First-principles data

When the (110) tetragonal Sr-Mg-Au compound Sr₂MgAu surface [P4/mmm] (10.8 Å film) is calculated with TASK, the electronic DOS in a window of about ±0.2 eV centered on the Fermi energy is 0.803 states/eV per atom. When the (0001) rhombohedral Ag-Cu compound Ag₈Cu surface [R3̄] (6.9 Å film) is calculated with LDA (remark: doubtful), the electronic DOS in a window of about ±0.2 eV centered on the Fermi energy is 0.266 states/eV per atom. When the (110) tetragonal Zr-Mo-Cu compound Zr₂MoCu surface [P4/mmm] (9.4 Å film) is calculated with r²SCAN, the electronic DOS in a window of about ±0.2 eV centered on the Fermi energy is 0.963 states/eV per atom. When the (112̄0) surface of hexagonal LaPdSi (lanthanum palladium silicide) [P6₃/mmc] (4.2 Å film) is calculated with r2SCAN+rVV10+SOC, the electronic DOS in a window of about ±0.2 eV centered on the Fermi energy is 1.094 states/eV per atom. When rhombohedral Ta-Mo compound TaMo₆ [R3̄m] is calculated with vdW-DF2, the electronic DOS in a window of about ±0.2 eV centered on the Fermi energy is 0.533 states/eV per atom. We ran r2SCAN+D3(BJ) on monoclinic TiSTe [P2/m] and found that its electronic DOS in a window of about ±0.2 eV centered on the Fermi energy is 0.278 states/eV per atom. We ran HSE on the (10-10) surface of CaCuSn [P-62m] (19.1 Å film) and found that its electronic DOS in a window of about ±0.2 eV centered on the Fermi energy is 0.383 states/eV per atom. We ran GGA-PBEsol on the (101) tetragonal Pd-Ag-Zn compound Pd₅AgZn₄ surface [P4/mmm] (11.4 Å film) and found that its electronic DOS in a window of about ±0.2 eV centered on the Fermi energy is 0.300 states/eV per atom.